| compound | symmetry | case | method | result |
|---|---|---|---|---|
| ZrNbW2Ge2 | No. 99 | - | DFT-PBEsol | enthalpy of formation -0.3 eV per atom |
| Li2GeS3 | No. 9 | - | DFT-PBEsol | computed minimum direct band gap 2.499 eV |
| Al3P2As | Imm2 | -1.6% biaxial strain in the (001) plane | DFT-r2SCAN | lowest zone-center optical phonon frequency (negative if imaginary) 115.9 cm-1; directionally averaged lattice thermal conductivity κL at 300 K 52.84 W/(m K); average κL at 300 K (isotopically pure) 52.84 W/(m K) |
| K3Sc3SeS2Te3 | No. 8 | - | DFT-r2SCAN | static dielectric constant ε0 14 |